Computed values

Within GGA-PBEsol, ordered Hf0.5Zr0.5N (C2/m) ((010) plane strained biaxially by +2.4%, remaining dimensions unchanged) is found to have a calculated Eg of 0.0 eV. Within HSE06 hybrid DFT, an ultrathin sheet of ordered W0.5Mo0.5Se2 (ε_biax = +0.5% in plane) is found to have a calculated Eg of 2.0 eV. GaInNAs (P3m1) (+3.6% strain along [1-100], no Poisson relaxation) was studied in GGA-PBE (remark: doubtful: it includes the strain energy of another functional's geometry), where its strain energy equals -10.17 meV per atom. Within rigid-ion Morse (force field), ordered Sn0.25Ge0.25Si0.5O2 (Cmm2) ((100) in-plane biaxial strain of +0.8%) is found to have a mean atomic volume of 10 Å^3/atom. Within GGA-PBE, KO3Cl (R3m) is found to have a reciprocal of the direction-averaged inverse hole effective mass of 3.687 mₑ. Within MACE-MPA-0+D3(BJ) (machine-learned potential), ordered InGa0.5Al0.5O3 (R3) is found to have a C44 of 77.76 GPa, a Hill-averaged Poisson ratio of 0.291, a longitudinal sound speed in the polycrystalline material of 6.638 km/s, a transverse acoustic velocity vT in polycrystalline form of 3.603 km/s and an elastic Debye temperature θD of 541.9 K. ordered Na0.5Li0.5TaO3 (Cmmm) was studied in GGA-PBE (remark: doubtful), where its reciprocal of the direction-averaged inverse hole effective mass equals 1.745 mₑ. Within r2SCAN meta-GGA, Cu2SrO3 (Cmmm) ((010) plane strained biaxially by -3.6%, remaining dimensions unchanged) is found to have an electronic DOS in a window of about ±0.2 eV centered on the Fermi energy of 0.303 states/eV per atom and an avg. in-plane stress (+ = tension) of -10.38 GPa. NaLiBa6N2 (P-6m2) (+2% biaxial strain in the (0001) plane) was studied in GGA-PBEsol, where its (0001) out-of-plane strain equals -0.157 %. Pb2ZrTiO6 (Pmm2) (at 10 GPa) was studied in PET-OMat-S (machine-learned potential), where its mean atomic volume equals 13 Å^3/atom. Within SevenNet-l3i5 (machine-learned potential), FeBi2ScO6 (R3) is found to have a K0 of 104 GPa. Within GGA-PBEsol, Ru3Cr3P2 (Pm) ((010) in-plane biaxial strain of -1%) is found to have an electronic DOS in a window of about ±0.2 eV centered on the Fermi energy of 0.797 states/eV per atom, a strain energy of 3.433 meV per atom and an avg. in-plane stress (+ = tension) of -4.435 GPa.